Task: estimate the r2SCAN+rVV10 result for a shorted capacitor of wurtzite Al0.67Sc0.33N (0001) between N-ended WN(0001) electrodes (8 cation planes thick, ordered alloy with zigzag chains of the rarer cation, NiAs-type WN strained to fit the film, abrupt single-domain model) (remark: not checked against measurements).
Answer: min. principal electrode strain for lattice matching to the film (tensile > 0) -0.3 % and higher principal misfit strain in the electrode fitted to the film (+ tensile, − compressive) 0.2 %